With PBE, we obtain for CuAl [P4/mmm] (remark: without LO-TO splitting) a highest optical phonon frequency at Γ of 249 cm-1.
Calculations on γ′-Ni3Al [Pm-3m] with vdW-DF (remark: without LO-TO splitting) yield a highest optical phonon frequency at Γ of 305 cm-1.